Within r2SCAN+rVV10, Hf2ZrTiSe8 in C2/m is found to have a lowest zone-center optical phonon frequency (negative if imaginary) of 38.70 1/cm.
Within GFN1-xTB (tight binding), rhombohedral bismuth telluride in R-3m, no. 166 (+3% [11-20] uniaxial strain) is found to have a lowest zone-center optical phonon frequency (negative if imaginary) of 37.55 1/cm.
ordered Rb2Te0.5Se0.5 in P4/mmm, no. 123 was studied in PET-OMAD-S (machine-learned potential), where its lowest zone-center optical phonon frequency (negative if imaginary) equals 50.59 1/cm.
Pb2Ge3C in Cm was studied in r²SCAN, where its lowest zone-center optical phonon frequency (negative if imaginary) equals 43.83 1/cm.
Within r²SCAN, AuAl in Pnma, no. 62 is found to have a lowest zone-center optical phonon frequency (negative if imaginary) of 44.38 1/cm.
YGa4AlP6 in P3m1 was studied in PBEsol, where its lowest zone-center optical phonon frequency (negative if imaginary) equals -31.07 1/cm.
ordered ZnSn0.5Ge0.5P2 in I-4, no. 82 was studied in PBEsol, where its lowest zone-center optical phonon frequency (negative if imaginary) equals 85.72 1/cm.
Within PBEsol, In2GaAlP3Sb in Cm is found to have a lowest zone-center optical phonon frequency (negative if imaginary) of 55.09 1/cm.
Within r²SCAN, gallium in R-3m, no. 166 (under 1 GPa pressure) is found to have a lowest zone-center optical phonon frequency (negative if imaginary) of 45.77 1/cm.
Within PBEsol, MgAg2SiS4 in I-42m, no. 121 is found to have a lowest zone-center optical phonon frequency (negative if imaginary) of 50.71 1/cm, an orientationally averaged electronic relative permittivity εr,∞ of 6.158, a long-wavelength index of refraction (isotropic average) of 2.482 and a linear birefringence (e-ray index minus o-ray index) of 0.141.
Within vdW-DF3-opt2, SrSb in Immm, no. 71 is found to have a lowest zone-center optical phonon frequency (negative if imaginary) of 58.64 1/cm.
NbAu5 in Cmmm (-2.4% uniaxial strain along [001]) was studied in PBEsol, where its lowest zone-center optical phonon frequency (negative if imaginary) equals 54.70 1/cm.